Compound	Space group	Method	Log moment slope with log volume	Hydrostatic bulk modulus [GPa]
ScVCu4Zn2 intermetallic	P4/mmm, #123	r2SCAN	2.35	123